V2Si2O7 [P-1, triclinic]
functional: r²SCAN
remark: without scattering by spins
lattice thermal conductivity along a at 300 K by the Boltzmann equation in r2SCAN: 7.05 W/(m K)
lattice thermal conductivity along b at 300 K by the Boltzmann equation in r2SCAN: 7.01 W/(m K)
lattice thermal conductivity along c at 300 K by the Boltzmann equation in r2SCAN: 7.03 W/(m K)
mean lattice thermal conductivity with one isotope of each element at 300 K by the Boltzmann equation in r2SCAN: 7.05 W/(m K)
lattice thermal conductivity in its best direction at 300 K by the Boltzmann equation in r2SCAN: 7.17 W/(m K)

LaTlI [R-3m, rhombohedral]
functional: r2SCAN+rVV10
lattice thermal conductivity along a at 300 K by the Boltzmann equation in r2SCAN: 3.18 W/(m K)
lattice thermal conductivity along b at 300 K by the Boltzmann equation in r2SCAN: 3.18 W/(m K)
lattice thermal conductivity along c at 300 K by the Boltzmann equation in r2SCAN: 0.64 W/(m K)
free path beyond which half of the heat is carried at 300 K by the Boltzmann equation in r2SCAN: 39.0 nm
mean lattice thermal conductivity with one isotope of each element at 300 K by the Boltzmann equation in r2SCAN: 2.34 W/(m K)
share of the heat-carrying phonons' scattering that is by four-phonon collisions at 300 K by the Boltzmann equation in r2SCAN: 12.6 %

ullmannite-type IrBiTe
functional: r²SCAN
lattice thermal conductivity along a at 300 K by the Boltzmann equation in r2SCAN: 12.17 W/(m K)
lattice thermal conductivity along b at 300 K by the Boltzmann equation in r2SCAN: 12.17 W/(m K)
lattice thermal conductivity along c at 300 K by the Boltzmann equation in r2SCAN: 12.17 W/(m K)
free path beyond which half of the heat is carried at 300 K by the Boltzmann equation in r2SCAN: 115.2 nm
mean lattice thermal conductivity with one isotope of each element at 300 K by the Boltzmann equation in r2SCAN: 12.31 W/(m K)
share of the heat-carrying phonons' scattering that is by four-phonon collisions at 300 K by the Boltzmann equation in r2SCAN: 3.8 %

Ge3TeSe2 [P3m1, trigonal]
functional: r2SCAN+rVV10
lattice thermal conductivity along a at 300 K by the Boltzmann equation in r2SCAN: 2.55 W/(m K)
lattice thermal conductivity along b at 300 K by the Boltzmann equation in r2SCAN: 2.55 W/(m K)
lattice thermal conductivity along c at 300 K by the Boltzmann equation in r2SCAN: 1.23 W/(m K)
free path beyond which half of the heat is carried at 300 K by the Boltzmann equation in r2SCAN: 7.8 nm
mean lattice thermal conductivity with one isotope of each element at 300 K by the Boltzmann equation in r2SCAN: 2.14 W/(m K)
share of the heat-carrying phonons' scattering that is by four-phonon collisions at 300 K by the Boltzmann equation in r2SCAN: 10.4 %

β-Ga2Se3 [Cc]
functional: r²SCAN
lattice thermal conductivity along a at 300 K by the Boltzmann equation in r2SCAN: 5.63 W/(m K)
lattice thermal conductivity along b at 300 K by the Boltzmann equation in r2SCAN: 4.42 W/(m K)
lattice thermal conductivity along c at 300 K by the Boltzmann equation in r2SCAN: 6.16 W/(m K)
free path beyond which half of the heat is carried at 300 K by the Boltzmann equation in r2SCAN: 80.7 nm
mean lattice thermal conductivity with one isotope of each element at 300 K by the Boltzmann equation in r2SCAN: 5.37 W/(m K)
share of the heat-carrying phonons' scattering that is by four-phonon collisions at 300 K by the Boltzmann equation in r2SCAN: 10.0 %
expt.: Ga2Se3 (phase not stated): thermal conductivity = 0.005 W/(cm K), or 0.5 W/(m K) (298 K, lattice part); Ga2Se3 (α, F-43m): thermal conductivity = 0.51 W/(m K) (300 K)

CdCa2Se3 [Cc, monoclinic]
functional: r2SCAN+rVV10
lattice thermal conductivity along a at 300 K by the Boltzmann equation in r2SCAN: 1.82 W/(m K)
lattice thermal conductivity along b at 300 K by the Boltzmann equation in r2SCAN: 1.56 W/(m K)
lattice thermal conductivity along c at 300 K by the Boltzmann equation in r2SCAN: 1.90 W/(m K)
free path beyond which half of the heat is carried at 300 K by the Boltzmann equation in r2SCAN: 11.2 nm
mean lattice thermal conductivity with one isotope of each element at 300 K by the Boltzmann equation in r2SCAN: 1.77 W/(m K)
share of the heat-carrying phonons' scattering that is by four-phonon collisions at 300 K by the Boltzmann equation in r2SCAN: 15.6 %

Rb2TeSe4 [C2/m, monoclinic]
functional: r2SCAN+rVV10
lattice thermal conductivity along a at 300 K by the Boltzmann equation in r2SCAN: 1.02 W/(m K)
lattice thermal conductivity along b at 300 K by the Boltzmann equation in r2SCAN: 0.86 W/(m K)
lattice thermal conductivity along c at 300 K by the Boltzmann equation in r2SCAN: 1.35 W/(m K)
free path beyond which half of the heat is carried at 300 K by the Boltzmann equation in r2SCAN: 9.0 nm
mean lattice thermal conductivity with one isotope of each element at 300 K by the Boltzmann equation in r2SCAN: 0.99 W/(m K)
share of the heat-carrying phonons' scattering that is by four-phonon collisions at 300 K by the Boltzmann equation in r2SCAN: 10.7 %

GaCdON [Pmc21, orthorhombic]
functional: r²SCAN
remark: without scattering by electrons
lattice thermal conductivity along a at 300 K by the Boltzmann equation in r2SCAN: 23.10 W/(m K)
lattice thermal conductivity along b at 300 K by the Boltzmann equation in r2SCAN: 12.25 W/(m K)
lattice thermal conductivity along c at 300 K by the Boltzmann equation in r2SCAN: 17.96 W/(m K)
mean lattice thermal conductivity with one isotope of each element at 300 K by the Boltzmann equation in r2SCAN: 18.38 W/(m K)
lattice thermal conductivity in its best direction at 300 K by the Boltzmann equation in r2SCAN: 23.10 W/(m K)

Sm2C3N6 [C2/m, monoclinic]
functional: r²SCAN
lattice thermal conductivity along a at 300 K by the Boltzmann equation in r2SCAN: 5.75 W/(m K)
lattice thermal conductivity along b at 300 K by the Boltzmann equation in r2SCAN: 7.04 W/(m K)
lattice thermal conductivity along c at 300 K by the Boltzmann equation in r2SCAN: 11.11 W/(m K)
free path beyond which half of the heat is carried at 300 K by the Boltzmann equation in r2SCAN: 39.4 nm
mean lattice thermal conductivity with one isotope of each element at 300 K by the Boltzmann equation in r2SCAN: 8.18 W/(m K)
share of the heat-carrying phonons' scattering that is by four-phonon collisions at 300 K by the Boltzmann equation in r2SCAN: 12.3 %

scheelite-type YAsO4 [I41/a, tetragonal]
functional: r²SCAN
lattice thermal conductivity along a at 300 K by the Boltzmann equation in r2SCAN: 12.98 W/(m K)
lattice thermal conductivity along b at 300 K by the Boltzmann equation in r2SCAN: 12.98 W/(m K)
lattice thermal conductivity along c at 300 K by the Boltzmann equation in r2SCAN: 8.85 W/(m K)
free path beyond which half of the heat is carried at 300 K by the Boltzmann equation in r2SCAN: 29.3 nm
mean lattice thermal conductivity with one isotope of each element at 300 K by the Boltzmann equation in r2SCAN: 11.61 W/(m K)
share of the heat-carrying phonons' scattering that is by four-phonon collisions at 300 K by the Boltzmann equation in r2SCAN: 2.7 %

In2Zn2S5 [R3m, rhombohedral]
functional: r2SCAN+rVV10
lattice thermal conductivity along a at 300 K by the Boltzmann equation in r2SCAN: 4.25 W/(m K)
lattice thermal conductivity along b at 300 K by the Boltzmann equation in r2SCAN: 4.25 W/(m K)
lattice thermal conductivity along c at 300 K by the Boltzmann equation in r2SCAN: 1.88 W/(m K)
free path beyond which half of the heat is carried at 300 K by the Boltzmann equation in r2SCAN: 28.9 nm
mean lattice thermal conductivity with one isotope of each element at 300 K by the Boltzmann equation in r2SCAN: 3.51 W/(m K)
share of the heat-carrying phonons' scattering that is by four-phonon collisions at 300 K by the Boltzmann equation in r2SCAN: 12.2 %

Ag2HgGeTe4 [I-4]
functional: r2SCAN+rVV10
lattice thermal conductivity along a at 300 K by the Boltzmann equation in r2SCAN: 0.45 W/(m K)
lattice thermal conductivity along b at 300 K by the Boltzmann equation in r2SCAN: 0.45 W/(m K)
lattice thermal conductivity along c at 300 K by the Boltzmann equation in r2SCAN: 0.32 W/(m K)
free path beyond which half of the heat is carried at 300 K by the Boltzmann equation in r2SCAN: 5.4 nm
mean lattice thermal conductivity with one isotope of each element at 300 K by the Boltzmann equation in r2SCAN: 0.41 W/(m K)
share of the heat-carrying phonons' scattering that is by four-phonon collisions at 300 K by the Boltzmann equation in r2SCAN: 31.8 %

In2Zn3Te6 [R3, rhombohedral]
functional: r²SCAN
lattice thermal conductivity along a at 300 K by the Boltzmann equation in r2SCAN: 3.02 W/(m K)
lattice thermal conductivity along b at 300 K by the Boltzmann equation in r2SCAN: 3.02 W/(m K)
lattice thermal conductivity along c at 300 K by the Boltzmann equation in r2SCAN: 3.05 W/(m K)
free path beyond which half of the heat is carried at 300 K by the Boltzmann equation in r2SCAN: 93.7 nm
mean lattice thermal conductivity with one isotope of each element at 300 K by the Boltzmann equation in r2SCAN: 3.06 W/(m K)
share of the heat-carrying phonons' scattering that is by four-phonon collisions at 300 K by the Boltzmann equation in r2SCAN: 9.1 %

Zn2SiSe4 [I-42m]
functional: r2SCAN+rVV10
lattice thermal conductivity along a at 300 K by the Boltzmann equation in r2SCAN: 6.54 W/(m K)
lattice thermal conductivity along b at 300 K by the Boltzmann equation in r2SCAN: 6.54 W/(m K)
lattice thermal conductivity along c at 300 K by the Boltzmann equation in r2SCAN: 10.01 W/(m K)
free path beyond which half of the heat is carried at 300 K by the Boltzmann equation in r2SCAN: 90.1 nm
mean lattice thermal conductivity with one isotope of each element at 300 K by the Boltzmann equation in r2SCAN: 7.93 W/(m K)
share of the heat-carrying phonons' scattering that is by four-phonon collisions at 300 K by the Boltzmann equation in r2SCAN: 9.0 %

CaMgS2 [R-3m]
functional: r2SCAN+rVV10
lattice thermal conductivity along a at 300 K by the Boltzmann equation in r2SCAN: 10.32 W/(m K)
lattice thermal conductivity along b at 300 K by the Boltzmann equation in r2SCAN: 10.32 W/(m K)
lattice thermal conductivity along c at 300 K by the Boltzmann equation in r2SCAN: 12.04 W/(m K)
free path beyond which half of the heat is carried at 300 K by the Boltzmann equation in r2SCAN: 16.6 nm
mean lattice thermal conductivity with one isotope of each element at 300 K by the Boltzmann equation in r2SCAN: 11.36 W/(m K)
share of the heat-carrying phonons' scattering that is by four-phonon collisions at 300 K by the Boltzmann equation in r2SCAN: 17.3 %

Mg2TeSe [P-4m2, tetragonal]
functional: r²SCAN
lattice thermal conductivity along a at 300 K by the Boltzmann equation in r2SCAN: 15.68 W/(m K)
lattice thermal conductivity along b at 300 K by the Boltzmann equation in r2SCAN: 15.68 W/(m K)
lattice thermal conductivity along c at 300 K by the Boltzmann equation in r2SCAN: 12.74 W/(m K)
free path beyond which half of the heat is carried at 300 K by the Boltzmann equation in r2SCAN: 100.6 nm
mean lattice thermal conductivity with one isotope of each element at 300 K by the Boltzmann equation in r2SCAN: 15.70 W/(m K)
share of the heat-carrying phonons' scattering that is by four-phonon collisions at 300 K by the Boltzmann equation in r2SCAN: 15.6 %

Mg6Se5S [C2/m]
functional: r²SCAN
lattice thermal conductivity along a at 300 K by the Boltzmann equation in r2SCAN: 5.33 W/(m K)
lattice thermal conductivity along b at 300 K by the Boltzmann equation in r2SCAN: 4.13 W/(m K)
lattice thermal conductivity along c at 300 K by the Boltzmann equation in r2SCAN: 5.15 W/(m K)
free path beyond which half of the heat is carried at 300 K by the Boltzmann equation in r2SCAN: 42.1 nm
mean lattice thermal conductivity with one isotope of each element at 300 K by the Boltzmann equation in r2SCAN: 4.87 W/(m K)
share of the heat-carrying phonons' scattering that is by four-phonon collisions at 300 K by the Boltzmann equation in r2SCAN: 10.5 %

Ca3Ge2O7 [Cmc21, orthorhombic]
functional: r²SCAN
lattice thermal conductivity along a at 300 K by the Boltzmann equation in r2SCAN: 4.46 W/(m K)
lattice thermal conductivity along b at 300 K by the Boltzmann equation in r2SCAN: 4.97 W/(m K)
lattice thermal conductivity along c at 300 K by the Boltzmann equation in r2SCAN: 5.29 W/(m K)
free path beyond which half of the heat is carried at 300 K by the Boltzmann equation in r2SCAN: 33.3 nm
mean lattice thermal conductivity with one isotope of each element at 300 K by the Boltzmann equation in r2SCAN: 4.93 W/(m K)
share of the heat-carrying phonons' scattering that is by four-phonon collisions at 300 K by the Boltzmann equation in r2SCAN: 8.6 %

benitoite-type ZrBaSi3O9
functional: r²SCAN
lattice thermal conductivity along a at 300 K by the Boltzmann equation in r2SCAN: 2.25 W/(m K)
lattice thermal conductivity along b at 300 K by the Boltzmann equation in r2SCAN: 2.25 W/(m K)
lattice thermal conductivity along c at 300 K by the Boltzmann equation in r2SCAN: 3.42 W/(m K)
free path beyond which half of the heat is carried at 300 K by the Boltzmann equation in r2SCAN: 19.0 nm
mean lattice thermal conductivity with one isotope of each element at 300 K by the Boltzmann equation in r2SCAN: 2.68 W/(m K)
share of the heat-carrying phonons' scattering that is by four-phonon collisions at 300 K by the Boltzmann equation in r2SCAN: 8.0 %

IrSc6O12 [R-3, rhombohedral]
functional: r²SCAN
remark: without scattering by spins
lattice thermal conductivity along a at 300 K by the Boltzmann equation in r2SCAN: 5.92 W/(m K)
lattice thermal conductivity along b at 300 K by the Boltzmann equation in r2SCAN: 5.92 W/(m K)
lattice thermal conductivity along c at 300 K by the Boltzmann equation in r2SCAN: 7.72 W/(m K)
mean lattice thermal conductivity with one isotope of each element at 300 K by the Boltzmann equation in r2SCAN: 6.52 W/(m K)
lattice thermal conductivity in its best direction at 300 K by the Boltzmann equation in r2SCAN: 7.72 W/(m K)

SrAs2O6 [P63/mcm, hexagonal]
functional: r²SCAN
lattice thermal conductivity along a at 300 K by the Boltzmann equation in r2SCAN: 18.81 W/(m K)
lattice thermal conductivity along b at 300 K by the Boltzmann equation in r2SCAN: 18.81 W/(m K)
lattice thermal conductivity along c at 300 K by the Boltzmann equation in r2SCAN: 8.10 W/(m K)
free path beyond which half of the heat is carried at 300 K by the Boltzmann equation in r2SCAN: 40.8 nm
mean lattice thermal conductivity with one isotope of each element at 300 K by the Boltzmann equation in r2SCAN: 15.29 W/(m K)
share of the heat-carrying phonons' scattering that is by four-phonon collisions at 300 K by the Boltzmann equation in r2SCAN: 2.9 %

In4HgP4S [R3m, rhombohedral]
functional: r²SCAN
lattice thermal conductivity along a at 300 K by the Boltzmann equation in r2SCAN: 6.27 W/(m K)
lattice thermal conductivity along b at 300 K by the Boltzmann equation in r2SCAN: 6.27 W/(m K)
lattice thermal conductivity along c at 300 K by the Boltzmann equation in r2SCAN: 1.49 W/(m K)
free path beyond which half of the heat is carried at 300 K by the Boltzmann equation in r2SCAN: 29.0 nm
mean lattice thermal conductivity with one isotope of each element at 300 K by the Boltzmann equation in r2SCAN: 4.69 W/(m K)
share of the heat-carrying phonons' scattering that is by four-phonon collisions at 300 K by the Boltzmann equation in r2SCAN: 23.8 %

Al4MnZnSe8 [P-4, tetragonal]
functional: r2SCAN+rVV10
remark: without scattering by spins
lattice thermal conductivity along a at 300 K by the Boltzmann equation in r2SCAN: 6.48 W/(m K)
lattice thermal conductivity along b at 300 K by the Boltzmann equation in r2SCAN: 6.48 W/(m K)
lattice thermal conductivity along c at 300 K by the Boltzmann equation in r2SCAN: 7.45 W/(m K)
mean lattice thermal conductivity with one isotope of each element at 300 K by the Boltzmann equation in r2SCAN: 6.98 W/(m K)
lattice thermal conductivity in its best direction at 300 K by the Boltzmann equation in r2SCAN: 7.45 W/(m K)

Na2KSb [Fm-3m, cubic]
functional: r²SCAN
lattice thermal conductivity along a at 300 K by the Boltzmann equation in r2SCAN: 1.25 W/(m K)
lattice thermal conductivity along b at 300 K by the Boltzmann equation in r2SCAN: 1.25 W/(m K)
lattice thermal conductivity along c at 300 K by the Boltzmann equation in r2SCAN: 1.25 W/(m K)
free path beyond which half of the heat is carried at 300 K by the Boltzmann equation in r2SCAN: 5.9 nm
mean lattice thermal conductivity with one isotope of each element at 300 K by the Boltzmann equation in r2SCAN: 1.25 W/(m K)
share of the heat-carrying phonons' scattering that is by four-phonon collisions in r2SCAN at 300 K: 15.54 %